First-principles data

compound  case  method  remark  result
H$_{2}$SO$_{4}$-assisted hydrolysis of the Si–O bond in the SiO$_{2}$ cluster model SiF$_{3}$-OSiH$_{3}$ in aqueous solution  with 3 extra water molecules treated explicitly, 1 mol L⁻¹ preassembled etchant, via an associative pathway  LC-ωPBE-D3(BJ)/SMD//B3LYP-D4  this method missed its lab check; the change with temperature is unreliable  log10(k$_{Eyring}$/s⁻¹) per bond at 80 °C with 1 mol/L pre-associated etchant 4.1; log10(k$_{Eyring}$/s⁻¹) per bond at 160 °C with 1 mol/L pre-associated etchant 4.0
F⁻-induced Si–C bond rupture in Si(OH)$_{3}$-CH(SiH$_{3}$)$_{2}$ (a molecular model of SiC or SiCO) in aqueous media  with 3 extra explicit water molecules and 1 M etchant, via an associative route  r2SCAN-D4/SMD//B3LYP-D4  this method missed its lab check; the change with temperature is unreliable  log10(k$_{Eyring}$/s⁻¹) per bond at 80 °C with 1 mol/L etchant -3.1
aqueous cleavage of the Si-H bond of SiH(SiH3)2-H (a cluster model of silicon) by HF with H3O⁺  3 extra explicit H2O, [preassociated etchant] = 1 M, direct route, no adduct  r2SCAN-D4/SMD//B3LYP-D4  this method missed its lab check; the change with temperature is unreliable  log10(k$_{Eyring}$/s⁻¹) per bond at 80 °C with 1 mol/L pre-associated etchant -2.1
aqueous-phase Ge–H bond breaking by F⁻ attack on a Ge(GeH$_{3}$)F$_{2}$–H cluster representing germanium  with 3 extra explicit water molecules and 1 M etchant, via an associative route  r2SCAN-D4/SMD//B3LYP-D4  this method missed its lab check; the change with temperature is unreliable; ωB97M-V's barriers for Ge and SiGe are far above those from measured etch rates  log10(k$_{Eyring}$/s⁻¹) per bond at 80 °C with 1 mol/L etchant -4.9
attack of H$_{2}$O$_{2}$ on the oxidized hafnium nitride surface model Hf(OH)$_{3}$-NHHf(OH)$_{3}$ in water that cleaves Hf–N and leaves O–O intact  explicit solvation by 3 further H2O, 1 mol dm⁻³ etchant, mechanism in which the metal first coordinates the new ligand  ωB97M-V/C-PCM//B3LYP-D4  this method missed its lab check; the change with temperature is unreliable; the metal has fewer neighbors than in many solids, so may react far more easily than its film; the metal may hold too few waters; ωB97M-V's barriers on metals are below measured ones; forms with a further bridge, which can be much lower, were left out  log10(k$_{Eyring}$/s⁻¹) per bond at 80 °C with 1 mol/L etchant 1.2
F⁻-induced Si–H bond scission in the SiGe model cluster SiH$_{2}$(GeH$_{3}$)–H in water  with 3 extra explicit water molecules and 1 M etchant, via an associative route  r2SCAN-D4/SMD//B3LYP-D4  this method missed its lab check; the change with temperature is unreliable  log10(k$_{Eyring}$/s⁻¹) per bond at 80 °C with 1 mol/L etchant -3.2
aqueous cleavage of the Si-O bond of SiH(OH)2-OSiH3 (a cluster model of hydrogen silsesquioxane) by acid hydrolysis with H3O⁺  with 3 extra explicit water molecules and 1 M etchant, via an associative route  LC-ωPBE-D3(BJ)/SMD//B3LYP-D4  this method missed its lab check; the change with temperature is unreliable; probably too high, as the hydronium must stay beside the bond  log10(k$_{Eyring}$/s⁻¹) per bond at 80 °C with 1 mol/L etchant -1.4; log10(k$_{Eyring}$/s⁻¹) per bond at 160 °C with 1 mol/L etchant -0.6
H$_{2}$O$_{2}$-mediated Si–O bond scission in the SiO$_{2}$ model cluster Si(OH)$_{2}$F-OSiH$_{3}$ in water without cleavage of the etchant's O–O bond  with 3 extra explicit water molecules and 1 M etchant, via an associative route  DLPNO-CCSD(T)/CBS//B3LYP-D4 plus ωB97M-V/SMD solvation  this method missed its lab check; the change with temperature is unreliable  log10(k$_{Eyring}$/s⁻¹) per bond at 80 °C with 1 mol/L etchant -2.3
Ge–Ge oxidation in GeH$_{2}$(GeH$_{3}$)–GeH$_{3}$ (Ge cluster model) by HO$_{2}$⁻(aq)  3 additional explicit water molecules, 1 M etchant, single-step oxidation  PBE0-D3(BJ)/SMD//B3LYP-D4  this method missed its lab check; the change with temperature is unreliable; ωB97M-V's barriers for Ge and SiGe are far above those from measured etch rates  log10(k$_{Eyring}$/s⁻¹) per bond at 80 °C with 1 mol/L etchant -4.8
the aqueous cleavage of the Si-O bond of Si(NH2)3-OSiH3 (a cluster model of silicon oxynitride) by F⁻  3 further explicit waters, etchant at 1 mol/L, associative path  ωB97M-V/C-PCM//B3LYP-D4  this method missed its lab check; the change with temperature is unreliable  log10(k$_{Eyring}$/s⁻¹) per bond at 80 °C with 1 mol/L etchant 0.7
cleavage of the Si–N bond of the silicon nitride cluster model Si(NH$_{2}$)$_{3}$-NH$_{2}$ by H$_{3}$PO$_{4}$ in aqueous solution  with 3 extra explicit water molecules and 1 M etchant, via an associative route  LC-ωPBE-D3(BJ)/SMD//B3LYP-D4  this method missed its lab check; the change with temperature is unreliable; ωB97M-V's Si-N barriers are far below those from measured etch rates  log10(k$_{Eyring}$/s⁻¹) per bond at 80 °C with 1 mol/L etchant 6.9; log10(k$_{Eyring}$/s⁻¹) per bond at 160 °C with 1 mol/L etchant 8.0
aqueous Si(OSiH$_{3}$)F$_{2}$-OSiH$_{3}$ + NH$_{2}$O⁻ reaction (Si–O cleavage, SiO$_{2}$ cluster model)  with 3 extra explicit water molecules and 1 M etchant, via an associative route  LC-ωPBE-D3(BJ)/SMD//B3LYP-D4  this method missed its lab check; the change with temperature is unreliable  log10(k$_{Eyring}$/s⁻¹) per bond at 80 °C with 1 mol/L etchant 2.7